Calculations on the (001) surface of C49 TiSi2 (Cmcm) (5.3 Å film) with LDA (remark: doubtful: it includes the strain energy of another functional's geometry) yield a surface energy of 2.1 J/m2. With PBEsol, we obtain for the (11-20) face of MgCd<sub>3</sub>SSe<sub>3</sub> (R3m) (6.4 Å film) an electron affinity of 4.0 eV. Calculations on K<sub>4</sub>Na<sub>4</sub>Si<sub>3</sub>GeAs<sub>8</sub> (C2) with HSE06@PBE yield a theoretical band gap of 1.5 eV. Calculations on a neutral Te vacancy (site 1 of 4) in In2Te3 (Immm) (30-atom cell) with PBE yield a density of states within about 0.4 eV of the Fermi level of 0.483 states/eV per atom. With PBEsol, we obtain for P substituting for Se in a sheet of NbSSe (8.33% P) a density of states within about 0.4 eV of the Fermi level of 0.674 states/eV per atom. With PW91, we obtain for Sr₂HfRuO₆(100) (I4/m, #87) (slab thickness = 11.2 Å) a magnetic moment of 0.2 μB/atom. With LDA, we obtain for C on the B site in MoAlB MAB phase (Cmcm) (1 in 10) a density of states within about 0.4 eV of the Fermi level of 0.243 states/eV per atom. Calculations on Ge on the Ga site in InGa<sub>2</sub>N<sub>3</sub> (I-4m2) (under +2% of biaxial strain in the (001) plane (on the ordered crystal's own axes), 1 in 10) with PBEsol yield a lattice constant a of 3.348 Å, a lattice constant c of 13.83 Å, a mean distance from the doped site to its 4 nearest neighbours of 1.913 Å and a change in volume per atom of 0.638 %. With BLYP, we obtain for Mn on the Fe site in LiFeP (P4/nmm) (1 in 8) a density of states within about 0.4 eV of the Fermi level of 0.533 states/eV per atom, a spin polarisation near the Fermi level of -13.08 %, a net spin moment of the cell of 1.694 μB and a largest spin moment on one atom of 1.375 μB. With PBE, we obtain for the (10-10) surface of TaNbC2 (P-3m1) (10.8 Å film) (remark: doubtful: it includes the strain energy of another functional's geometry) a surface energy of 2.0 J/m2. With r2SCAN, we obtain for a neutral Sn vacancy in Ba2ZrSnO6 (Fm-3m) (40-atom cell, from the pure elements) a formation energy of 12.0 eV. With SevenNet-l3i5 (machine-learned potential), we obtain for the (010) surface of Mo2NiB2 (Immm) (6.7 Å film) a surface energy of 3.0 J/m2. With PBE+D3(BJ), we obtain for a neutral Se vacancy (site 2 of 4) in NbW<sub>3</sub>Se<sub>8</sub> (Pmm2) (24-atom cell) a density of states within about 0.4 eV of the Fermi level of 0.225 states/eV per atom. Calculations on a sheet of WTe<sub>2</sub> (R3m) (2 layers) with GLLB-SC yield a theoretical smallest direct gap of 1.308 eV. Calculations on the (101) face of BaCo<sub>2</sub>As<sub>2</sub> (I4/mmm) (3.7 Å film) with PBEsol yield a work function of 4.3 eV. With r2SCAN, we obtain for wurtzite SiGe (P63mc) (remark: doubtful: it includes the strain energy of another functional's geometry) a formation energy of 0.0 eV/atom.